Formula & Symmetry & System & Functional & Remark & Result \\
\hline
ordered Cd0.5Zn0.5Te & P3m1 & - & MS2 & doubtful: it includes the strain energy of another functional's geometry & formation energy -0.37 eV/atom \\
C2H12F6N6Ti & C2/m & +1.2% biaxial strain in the (001) plane & HSE06+D3 & - & lattice parameter a 12.98 Å; unit-cell parameter b 7.426 Å; c 6.000 Å; mass per unit volume 1.792 g cm⁻³; mean NN distance 1.258 Å; minimum first-shell coordination distance d_min of Ti 1.872 Å \\
CaSiS3 & Pm-3m & - & HSE06 & - & bulk modulus K 81 GPa \\
stannite Cu2HgSiTe4 & - & at 4 GPa & evGW@r2SCAN & - & calculated smallest valence-to-conduction band gap at the same k-point 0.774 eV \\
Ba2Mg5Si3 & P4mm & - & GGA-PBEsol & - & formation energy -0.31 eV/atom \\
PtBiS & P213 & - & LAK & - & atomic volume 23.0 Å3/atom \\
Rb3TeO3F3 & R3 & - & HSE06 & - & calculated VBM–CBM gap 4.61 eV \\
AsOF & P21 & started as P1 & vdW-DF3-opt2 & - & atomic volume 16.3 Å3/atom \\
Cs2SiS3 & C2/m & - & r²SCAN & - & average electron effective mass 1.56 mₑ \\
Ti7Mo6 & R-3m & - & OFR2 & - & calculated VBM–CBM gap 0.00 eV \\
ordered Sn1.5Si1.5C4 & R3m & - & LAK & - & average DOS within approximately ±0.4 eV of the Fermi level 0.030 states/eV per atom \\
Pd2CoNi4 & Imm2 & - & MACE-MPA-0 (machine-learned potential) & - & lowest optical-branch frequency at the BZ center (negative for an imaginary mode) 78.30 cm^-1 \\
RbGaHf2O6 & P4/mmm & - & HSE06 & - & calculated VBM–CBM gap 3.29 eV \\
Sc3Pt4Zn2 & C2/m & - & HISS+SOC & - & atomic volume 16.8 Å3/atom \\
Na2MgSnSSe3 & Cm & - & GGA-PBEsol & - & average electron effective mass 0.24 mₑ \\
Ti3TaMn4 & C2/m & - & PET-OMat-S (machine-learned potential) & - & bulk modulus K 179 GPa \\